Calculated properties

formula & symmetry & system & theory & result \\
\hline
(001)-oriented K2NiF4-type barium orthoplumbate surface & - & 6.7 Å film & PBE & surface formation energy 0.54 J m⁻² \\
rhombohedral SnSi$_6$C$_7$ & R3m & - & GFN1-xTB (tight binding) & calculated largest E$_g$ near the Fermi energy 1.939 eV; calculated highest occupied to lowest unoccupied eigenvalue gap 1.939 eV \\